We ran r²SCAN-D4/SMD//B3LYP-D4 with 12 explicit outer waters on the displacement of 3 H2O from [Hg(NH2OH)(H2O)5]²⁺(aq) by NH2OH(aq) to form [Hg(NH2OH)2(H2O)2]²⁺(aq) (ligand, in any protonation state: hydroxylamine) (remark: the same calculation in ωB97M-V/SMD missed its lab check; the method's mean absolute error on like measurements is 2.9 log units) and found that its log10 of the complex formation constant at 25 °C is 5.7.